Simulation summary

PBEsol predicts that SrCaZr2O6 (P4/mmm) (remark: doubtful: it includes the strain energy of another functional's geometry) has a ΔEf of -3.28 eV/atom.